First-principles data

According to HSE06, PtB$_5$P$_7$O$_{26}$ (space group P2) has a theoretical least direct gap of 4.04 eV. At the HSE06 level, PrRbSiSe$_4$ (space group P2$_1$) (remark: 4f levels left out) shows a theoretical least direct gap of 3.06 eV. At the HSE06 level, PbSr$_4$O$_5$ (space group I4) shows a theoretical least direct gap of 4.03 eV. According to r2SCAN, AgHgZnInSeS3 (space group P1) has a theoretical least direct gap of 0.62 eV. According to HSE06, GaSi$_2$Se (space group P$\bar{3}$m1) has a theoretical least direct gap of 1.62 eV. At the HSE06 level, SnPtSe (space group P2$_1$3) shows a theoretical least direct gap of 1.12 eV. According to HSE06, Ca2Y3In3Te8 (space group R-3m) has a theoretical least direct gap of 0.97 eV. According to r2SCAN, Sc$_2$Cu$_3$YS$_6$ (space group R3) has a theoretical least direct gap of 1.69 eV. Experimentally, GaN (P63mc) has a band gap of 3.39 eV (wurtzite, 298 K), a band gap of 3.44 eV (wurtzite, 300 K) and a density of 6.15 g/cm³ (298 K). According to HSE06, gallium(III) nitride has a theoretical least direct gap of 3.21 eV, a theoretical band gap with spin-orbit coupling of 3.20 eV, a density of 6.11 g/cm³ and an energy above competing phases of -554 meV/atom. At the HSE06 level, CdZn2Se3 (space group Cmc21) shows a theoretical least direct gap of 2.14 eV and a theoretical band gap with spin-orbit coupling of 2.00 eV. According to HSE06, Be$_3$Li$_3$As$_2$P (space group P4/nmm) has a theoretical least direct gap of 1.49 eV. According to r2SCAN+rVV10, Na$_2$SiC$_2$O$_4$F$_6$ (space group P$\bar{3}$m1) has a theoretical least direct gap of 6.41 eV. At the r2SCAN level, SnCoNb (space group F$\bar{4}$3m) shows a theoretical least direct gap of 1.54 eV. According to HSE06, Ni$_3$MgO$_7$ (space group R$\bar{3}$) has a theoretical least direct gap of 2.95 eV. According to HSE06, MoTeO6 (space group R-3) has a theoretical least direct gap of 3.35 eV, a theoretical band gap with spin-orbit coupling of 2.96 eV, a density of 5.41 g/cm³ and an energy above competing phases of 73 meV/atom. According to HSE06, ordered Cd$_{0.5}$Zn$_{0.5}$Sb$_{1.5}$As$_{0.5}$ (space group P4$_1$) has a theoretical least direct gap of 1.14 eV.